Substitutional phosphorus on the sulfur site in rhombohedral Y₈CTe₃S₃ in R-3m (1 of 6 replaced) was studied in DFT-LDA, where its density of states within about 0.4 eV of the Fermi level equals 0.480 states/eV per atom. Substitutional zirconium on the scandium site in rhombohedral Sc₂PBi in R-3m (1 of 14 replaced) was studied in DFT (PBEsol), where its density of states within about 0.4 eV of the Fermi level equals 0.548 states/eV per atom.